Computed values

crystal & space group & case & method & V/N [Å^3/atom] \\
\hline
Ni4Co3Hf2 & C2/m & -1.6% (010) biaxial strain & r²SCAN & 12 \\
NiZrGe & Pnma & +2% uniaxial strain parallel to [100] & GGA-PBEsol & 15 \\
PdRuHf2P2 & I-42d & - & GGA-PBEsol & 17 \\
MnCd3Te4 & R3m & - & r²SCAN & 35 \\